* Sr$_3$MgCd$_3$La (I4/mmm): PET-MAD-S 1.6 (machine-learned potential) formation energy -0.28 eV per atom
* MoPtNi2 (I-4m2): EAM (force field) elastic constant C11 117.8 GPa, elastic constant C12 191.1 GPa, elastic constant C13 153.5 GPa, elastic constant C33 235.5 GPa, elastic constant C44 75.19 GPa
* WMoSTe$_3$ (Pm), neutral Mo monovacancy (V$_{\mathrm{Mo}}$) (8-fold site), 24-atom cell, chemical potentials of the pure elements: r2SCAN+SOC (remark: doubtful: it includes the strain energy of another functional's geometry) formation energy 2.38 eV
* PtBi$_2$Se (R$\bar{3}$m), neutral Bi monovacancy (V$_{\mathrm{Bi}}$), 28 atoms per supercell: AM05 density of states within about 0.4 eV of the Fermi level 0.468 states/eV per atom
* Ba2Si3O8 (P21/c), (001) surface, 13.9 Å film: r2SCAN+D4 electron affinity 1.62 eV
* Mn$_3$FeP$_2$ (Pmc2$_1$), neutral Mn monovacancy (V$_{\mathrm{Mn}}$) (15-fold site), 24 atoms per supercell: DFT-PBEsol density of states within about 0.4 eV of the Fermi level 0.853 states/eV per atom, spin polarisation near the Fermi level -3.17 %, net spin moment of the cell 2.763 μB, largest spin moment on one atom 2.448 μB
* CaLaYAg (P4mm), (110) surface, t$_{film}$ = 10.2 Å: optB88-vdW density of states within about 0.2 eV of the Fermi level 1.171 states/eV per atom
* MgLaPdSi$_2$ (I$\bar{4}$m2), neutral H interstitial (H$_{\mathrm{i}}$), 25 atoms per supercell: BEEF-vdW density of states within about 0.4 eV of the Fermi level 0.269 states/eV per atom